Within r²SCAN, BeCu (space group Pm-3m, #221) ([111] tensile deformation with full transverse and shear relaxation) is found to have a distance between the Cu-Be neighbours that the load stretches most (at 0% tensile strain) of 2.314 Å, a distance between the Cu-Be neighbours that the load stretches most (at 1% tensile strain) of 2.337 Å, a distance between the Cu-Be neighbours that the load stretches most (at 2.5% tensile strain) of 2.372 Å, a distance between the Cu-Be neighbours that the load stretches most (at 5% tensile strain) of 2.430 Å, a distance between the Cu-Be neighbours that the load stretches most (at 7.5% tensile strain) of 2.487 Å and a distance between the Cu-Be neighbours that the load stretches most (at 10% tensile strain) of 2.545 Å.